r2SCAN on r2SCAN+rVV10 geometries predicts that an F atom (bonded to C; one of 6 alike) of intact adsorbed octafluorocyclobutane on hydroxylated monoclinic HfO₂(-111) surface (2.3 terminal OH/nm², 2.3 bridging OH/nm²) (adsorbed at a surface density of 0.76 × 10¹⁴ per cm²) has a Bader atomic charge q(F) in the electronic ground state of -0.65 e, a F Bader charge (core-hole state, incl. hole charge) of 0.08 e, a screening electrons gained by the adsorbate with the core hole (Bader count, which overstates charge transfer) of 0.07 and a range (max − min) of F 1s shifts over like atoms in the initial-state approximation of 0.28 eV. r2SCAN on r2SCAN+rVV10 geometries gives an F atom (in FN; bonded to N) of reacted NF3 (split into FN (on Si) and 2 × F (on Si)) on H-terminated Si(100)-(2×1) (one H per dimer atom) (adsorbed at a surface density of 0.85 × 10¹⁴ per cm²) (remark: other products may be lower; less sure, as electrons probably drifted into a level that the hole pulls down) a F Bader charge (core-hole state, incl. hole charge) of 0.11 e and a screening electrons gained by the adsorbate with the core hole (Bader count, which overstates charge transfer) of 0.57. r2SCAN on r2SCAN+rVV10 geometries predicts that an F atom (bonded to Ga; accepting an H bond from O; one of 2 alike) of intact adsorbed GaF3 on SiO₂(101) (α-cristobalite, single SiOH: 4.9 nm⁻²) (adsorbed at a surface density of 0.61 × 10¹⁴ per cm²) has a Bader atomic charge q(F) in the electronic ground state of -0.73 e, a F Bader charge (core-hole state, incl. hole charge) of 0.04 e and a screening electrons gained by the adsorbate with the core hole (Bader count, which overstates charge transfer) of 0.12. r2SCAN on r2SCAN+rVV10 geometries gives an F atom (bonded to Si; one of 4 alike) of gaseous silicon tetrafluoride (SiF4) (isolated molecular species) a Bader atomic charge q(F) in the electronic ground state of -0.82 e and a F Bader charge (core-hole state, incl. hole charge) of 0.03 e. r2SCAN meta-GGA predicts that F trapped at a vacancy of Ta in TaN in P-6m2 (F next to 2 Ta and 4 N) has a net Bader charge of fluorine of -0.71 e and a V_Bader(F) of 8.6 Å³. r2SCAN on r2SCAN+rVV10 geometries gives an F atom (bonded to W; F-W 1.85 Å) of intact adsorbed WF6 on clean NiAl(110) surface (adsorbed at a surface density of 1.08 × 10¹⁴ per cm²) (remark: partly dissociated, with a bond stretched by over 18%; may be in another magnetic state; at best metastable, as a reacted form is lower) a Bader atomic charge q(F) in the electronic ground state of -0.59 e, a F Bader charge (core-hole state, incl. hole charge) of 0.01 e and a screening electrons gained by the adsorbate with the core hole (Bader count, which overstates charge transfer) of 0.75. r2SCAN on r2SCAN+rVV10 geometries predicts that a surface F atom (bonded to 3 La; 0.2 Å below the surface's top heavy atom; one of 10 alike) of fluorinated hexagonal La2O3(0001), with 15.0 F per nm² (remark: one of several forms of this termination; the surface is metastable, as it has a lower form; a little less sure, as it converged slowly) has a F Bader charge (core-hole state, incl. hole charge) of -0.01 e. r2SCAN meta-GGA gives the bound F–vacancy pair, with the vacancy on the Ti site, in titanium nitride TiN in Fm-3m (F coordinated by 3 Ti and 4 N) a net Bader charge of fluorine of -0.70 e and a V_Bader(F) of 8.6 Å³. r2SCAN on r2SCAN+rVV10 geometries predicts that an F atom (bonded to Zn and Ga of the surface) of reacted CF2 (split into CF (on Ga and O) and F (on Ga and Zn)) on bare amorphous InGaZnO4 (coverage 0.86 per nm²) (remark: one small patch, and a learned potential made the glass; other products may be lower) has a Bader atomic charge q(F) in the electronic ground state of -0.78 e, a F Bader charge (core-hole state, incl. hole charge) of -0.03 e and a screening electrons gained by the adsorbate with the core hole (Bader count, which overstates charge transfer) of 0.22. r2SCAN meta-GGA gives the F interstitial (Fᵢ) in zirconium nitride ZrN in Fm-3m (energetically preferred site, F with 4 Zr and 4 N neighbors) a net Bader charge of fluorine of -0.82 e and a V_Bader(F) of 7.1 Å³. r2SCAN on r2SCAN+rVV10 geometries predicts that an F atom (bonded to 2 Zr of the surface) of reacted NF3 (split into NO (with O from the slab, with no bond to the surface) and 3 × F (on Zr)) on ZrO₂(-111) (monoclinic, clean surface) (adsorbed at a surface density of 0.75 × 10¹⁴ per cm²) (remark: other products may be lower) has a Bader atomic charge q(F) in the electronic ground state of -0.78 e, a F Bader charge (core-hole state, incl. hole charge) of -0.02 e and a screening electrons gained by the adsorbate with the core hole (Bader count, which overstates charge transfer) of 0.29. r2SCAN on r2SCAN+rVV10 geometries gives an F atom (bonded to Mo; one of 3 alike) of intact adsorbed MoF6 on bare W(110) (coverage 0.88 per nm²) (remark: partly dissociated, with a bond stretched by over 18%; at best metastable, as a reacted form is lower) a Bader atomic charge q(F) in the electronic ground state of -0.60 e, a F Bader charge (core-hole state, incl. hole charge) of 0.02 e, a screening electrons gained by the adsorbate with the core hole (Bader count, which overstates charge transfer) of 0.72 and a range (max − min) of F 1s shifts over like atoms in the initial-state approximation of 0.34 eV. r2SCAN meta-GGA gives the F–O complex (F_O–O_N) in sinoite (Si₂N₂O) (charge 0, atom: F with 1 Si at 1.64 Å, part of the defect) a ground-state q_Bader(F) of -0.88 e. r2SCAN on r2SCAN+rVV10 geometries gives a surface F atom (bonded to Al; accepting an H bond from Cl; 0.4 Å above the adsorbate-free surface's top heavy atom) beside intact adsorbed HCl on non-crystalline Al₂O₃ carrying 7.2 fluorine atoms per nm² of surface (adsorbed at a surface density of 0.90 × 10¹⁴ per cm²) (remark: one small patch, and a learned potential made the glass; the surface is metastable, as it has a lower form; a bond of the surface opens) a Bader atomic charge q(F) in the electronic ground state of -0.82 e and a F Bader charge (core-hole state, incl. hole charge) of -0.01 e. r2SCAN on r2SCAN+rVV10 geometries gives an F atom (in C4F5; bonded to C; F-C 1.33 Å) of reacted octafluorocyclobutane (split into F (on Ti), C4F5 (on Ti) and 2 × F (on Si and Ti)) on bare C54-TiSi2(001) (coverage 0.64 per nm²) (remark: the thin slab distorts; the surface is metastable, as it has a lower form; other products may be lower) a Bader atomic charge q(F) in the electronic ground state of -0.68 e, a F Bader charge (core-hole state, incl. hole charge) of 0.03 e and a screening electrons gained by the adsorbate with the core hole (Bader count, which overstates charge transfer) of 0.43. r2SCAN meta-GGA predicts that the F interstitial (Fᵢ) in ruthenium silicide RuSi in Pm-3m (fluorine in its most stable position, adjacent to 1 Si, with off-site displacement of host Si) has a net Bader charge of fluorine of -0.96 e and a V_Bader(F) of 7.9 Å³. r2SCAN meta-GGA gives the B–F complex (B_C–Fᵢ) in 4H-SiC (4H polytype, charge 0, on the C site with 4 Si at 1.89 Å, atom: F with 1 B at 1.48 Å and 1 Si at 1.63 Å, part of the defect) a ground-state q_Bader(F) of -0.94 e. r2SCAN on r2SCAN+rVV10 geometries predicts that an F atom (bonded to 2 Al of the surface) of reacted SF6 (split into F3S (on Ru), 2 × F (on Al and Ru) and F (on Al)) on clean RuAl(110) surface (adsorbed at a surface density of 1.00 × 10¹⁴ per cm²) (remark: other products may be lower) has a Bader atomic charge q(F) in the electronic ground state of -0.90 e, a F Bader charge (core-hole state, incl. hole charge) of -0.15 e and a screening electrons gained by the adsorbate with the core hole (Bader count, which overstates charge transfer) of 0.32. r2SCAN on r2SCAN+rVV10 geometries predicts that an F atom (in C4F5; bonded to C; F-C 1.31 Å; one of 2 alike) of reacted hexafluorobutadiene (split into C4F5 (on N) and F (on Si)) on amorphous Si₃N₄ bearing 4.3 NH₂ groups and 4.3 NH groups per square nanometer (adsorbed at a surface density of 0.86 × 10¹⁴ per cm²) (remark: one small patch, and a learned potential made the glass; the surface is metastable, as it has a lower form; other products may be lower) has a Bader atomic charge q(F) in the electronic ground state of -0.66 e, a F Bader charge (core-hole state, incl. hole charge) of 0.06 e and a screening electrons gained by the adsorbate with the core hole (Bader count, which overstates charge transfer) of 0.14. r2SCAN meta-GGA gives the F–vacancy complex (F_O–Vac_O) in rutile GeO₂ in P4₂/mnm (charge +1, atom: F with 3 Ge at 1.87 to 2.09 Å, part of the defect) a ground-state q_Bader(F) of -0.78 e. r2SCAN meta-GGA predicts that F on O's site next to Y on Ti's site in anatase TiO2 in I41/amd (charge 0, atom: F with 2 Ti at 2.15 to 2.17 Å, 1 Y at 2.25 Å and 6 O at 2.67 to 2.73 Å, part of the defect) has a ground-state q_Bader(F) of -0.80 e. r2SCAN meta-GGA gives fluorine replacing tellurium at the intrinsic stacking fault on the (111) plane in zinc telluride ZnTe in F-43m (charge state +1) a Bader charge of F at the site nearest the fault plane of -0.79 e, a d_NN(F), site closest to fault plane of 2.006 angstrom, a Bader charge of F far from the fault of -0.79 e and a F nearest-neighbour distance far from the fault plane of 2.003 angstrom. r2SCAN on r2SCAN+rVV10 geometries predicts that an F atom (bonded to Ru of the surface) of adsorbed atomic F on (2×2)-O/Ru(0001) (0.25 ML, hcp hollow) (adsorbed at a surface density of 0.99 × 10¹⁴ per cm²) has a Bader atomic charge q(F) in the electronic ground state of -0.60 e, a F Bader charge (core-hole state, incl. hole charge) of 0.01 e and a screening electrons gained by the adsorbate with the core hole (Bader count, which overstates charge transfer) of 0.40. r2SCAN meta-GGA gives F on O's site next to Si on In's site in bixbyite In2O3 in Ia-3 (charge +2, on the In site with 6 O at 2.13 to 2.23 Å, atom: F with 3 In at 2.16 to 2.23 Å, 4 O at 2.64 to 2.79 Å and 1 Si at 2.80 Å, part of the defect) a ground-state q_Bader(F) of -0.80 e.